{"formula": "O3-NaCoO2", "sg": "R-3m", "xc": "SCAN", "calculated minimum direct band gap [eV]": 2.366}